4H-SiC(0001), with one OH on each top Si atom, recoil ejection of H from the surface, kick along the outward normal to the H atom, which has 1 H-O bond to the surface and is outermost, 0.98 nm² cell at 0 K, one trajectory after a recoil of 6.218 eV
functional: r²SCAN molecular dynamics
maximum restoring force on the H atom: 5.68 eV/Å
displacement of H along the outward surface normal at the maximum restoring force: 0.79 Å
emission angle with respect to the normal at the moment the hydrogen escapes the surface: 58 °
parallel kinetic energy E∥ of H on clearing the surface: 0.50 eV
slab kinetic energy as the H atom clears the surface: 0.09 eV
Δr_max of the slab atoms as the ejected H comes clear: 0.19 Å